Computed values

Task: estimate the DFT-r2SCAN result for In2Tc2O7 (Fd-3m).
Answer: magnetization M 0.00 μB/atom

Q: What does r2SCAN, harmonic give for intermetallic Sc2Au4ZnAl (P4/mmm)?
A: The frequency of the lowest-lying optic mode at the Brillouin-zone centre (r²SCAN, imaginary taken as negative) is 25 cm-1, the highest zone-centre mode frequency from r²SCAN, neglecting LO–TO splitting is 252 cm-1, the ω_min at cell-doubling q-points (r2SCAN, negative if imaginary) is -2 cm-1 and the highest r2SCAN phonon frequency is 260 cm-1.

Q: What does DFT-r2SCAN give for SrMn2PtTe6 (P1)?
A: The magnetization M is 0.00 μB/atom.

Task: estimate the DFT-r2SCAN result for TaRh3Ge3 (Cmcm).
Answer: heat of formation -0.37 eV atom⁻¹

Task: estimate the DFT-r2SCAN result for Tl2Au4Se3 (Pmmn).
Answer: magnetization M 0.00 μB/atom

Q: What does r2SCAN+rVV10 give for Ca3ScAlSb4 (Pnma)?
A: The magnetization M is 0.00 μB/atom.

Q: What does DFT-r2SCAN give for the lithium manganese copper phosphide Li3Mn4CuP4 (P4/nmm)?
A: The modulus of rigidity is 43 GPa and the Young's modulus (Y) is 105 GPa.

Q: What does DFT-r2SCAN give for In4WO5 (P21/c)?
A: The mean atomic volume is 16.3 Å^3/atom.